{"compound": "a-InGaZnO4 cooled at a rate of 270 × 10¹² K/s", "system": "In atom (bonded to 5 O at 2.04 to 2.41 Å), defect-free, quenched sample 6", "method": "HSE06 on r²SCAN geometries", "remark": "such values missed their lab check, which had only other elements; a learned potential made the glass", "quadrupole coupling C_Q of ¹¹⁵In [MHz]": 251}